First-principles data

With r2SCAN, we obtain for PdNi2As (Cmcm) a bare conduction-electron plasma energy Ep of 4.32 eV, a minimum unscreened plasma energy over polarizations of 3.64 eV, a lowest plasmon excitation energy of 19.07 eV, a plasmonic quality factor −ε1/ε2 at 633 nm of 0.24, a solar absorptance of an opaque sample of 41 % and a luminous transmittance T_lum for a 10 nm thin film of 30 %.
With r2SCAN, we obtain for Pd3NiSr2Ge4 (P-4m2) a bare conduction-electron plasma energy Ep of 4.94 eV, a minimum unscreened plasma energy over polarizations of 3.04 eV, a lowest plasmon excitation energy of 13.10 eV, a plasmonic quality factor −ε1/ε2 at 633 nm of 0.85, a solar absorptance of an opaque sample of 34 % and a luminous transmittance T_lum for a 10 nm thin film of 41 %.
With r2SCAN, we obtain for Rh2ZnAl (Fm-3m) a bare conduction-electron plasma energy Ep of 6.19 eV, a lowest plasmon excitation energy of 19.88 eV, a plasmonic quality factor −ε1/ε2 at 633 nm of 0.06, a solar absorptance of an opaque sample of 41 %, a luminous transmittance T_lum for a 10 nm thin film of 29 % and a mean imaginary dielectric constant ε₂ due to interband transitions at wavelengths of 800 to 2500 nm of 14.
Calculations on Mg2PdPt5 (Pbam) with r2SCAN yield a bare conduction-electron plasma energy Ep of 5.30 eV, a minimum unscreened plasma energy over polarizations of 5.05 eV, a lowest plasmon excitation energy of 19.92 eV, a plasmonic quality factor −ε1/ε2 at 633 nm of 0.38, a solar absorptance of an opaque sample of 30 % and a luminous transmittance T_lum for a 10 nm thin film of 18 %.
Calculations on BaZnIn2Sn (Imm2) with r2SCAN yield a bare conduction-electron plasma energy Ep of 3.90 eV, a minimum unscreened plasma energy over polarizations of 2.37 eV, a lowest plasmon excitation energy of 10.61 eV, a plasmonic quality factor −ε1/ε2 at 633 nm of 0.07, a solar absorptance of an opaque sample of 37 % and a luminous transmittance T_lum for a 10 nm thin film of 20 %.
Calculations on InNi5Y12 (Immm) with r2SCAN yield a bare conduction-electron plasma energy Ep of 1.63 eV, a minimum unscreened plasma energy over polarizations of 1.56 eV, a lowest plasmon excitation energy of 12.32 eV, a plasmonic quality factor −ε1/ε2 at 633 nm of 0.13, a solar absorptance of an opaque sample of 43 % and a luminous transmittance T_lum for a 10 nm thin film of 28 %.
Calculations on Ir2TiMg (P4/mmm) with r2SCAN yield a bare conduction-electron plasma energy Ep of 2.36 eV, a minimum unscreened plasma energy over polarizations of 0.97 eV, a lowest plasmon excitation energy of 15.50 eV, a solar absorptance of an opaque sample of 44 %, a luminous transmittance T_lum for a 10 nm thin film of 17 % and an energy width ΔE of the hyperbolic window of 0.00 eV.
With r2SCAN, we obtain for PdMoTiZr (F-43m) a bare conduction-electron plasma energy Ep of 3.47 eV, a lowest plasmon excitation energy of 12.91 eV, a plasmonic quality factor −ε1/ε2 at 633 nm of 0.19, a solar absorptance of an opaque sample of 35 %, a luminous transmittance T_lum for a 10 nm thin film of 19 % and a mean imaginary dielectric constant ε₂ due to interband transitions at wavelengths of 800 to 2500 nm of 63.
Calculations on IrScCa (P4/nmm) with r2SCAN yield a bare conduction-electron plasma energy Ep of 2.54 eV, a minimum unscreened plasma energy over polarizations of 2.41 eV, a lowest plasmon excitation energy of 10.70 eV, a plasmonic quality factor −ε1/ε2 at 633 nm of 0.60, a solar absorptance of an opaque sample of 46 % and a luminous transmittance T_lum for a 10 nm thin film of 48 %.
With r2SCAN, we obtain for Ga3Pt2Y2 (C2/m) a bare conduction-electron plasma energy Ep of 4.00 eV, a minimum unscreened plasma energy over polarizations of 2.99 eV, a lowest plasmon excitation energy of 14.00 eV, a plasmonic quality factor −ε1/ε2 at 633 nm of 0.25, a solar absorptance of an opaque sample of 41 % and a luminous transmittance T_lum for a 10 nm thin film of 29 %.
With r2SCAN, we obtain for Ba2InAl (Imm2) a bare conduction-electron plasma energy Ep of 3.18 eV, a minimum unscreened plasma energy over polarizations of 2.25 eV, a lowest plasmon excitation energy of 9.45 eV, a solar absorptance of an opaque sample of 52 %, a luminous transmittance T_lum for a 10 nm thin film of 31 % and an energy width ΔE of the hyperbolic window of 0.00 eV.
With r2SCAN, we obtain for TiCuB (Cmcm) a bare conduction-electron plasma energy Ep of 3.80 eV, a minimum unscreened plasma energy over polarizations of 1.95 eV, a lowest plasmon excitation energy of 18.51 eV, a solar absorptance of an opaque sample of 48 %, a luminous transmittance T_lum for a 10 nm thin film of 21 % and an energy width ΔE of the hyperbolic window of 0.14 eV.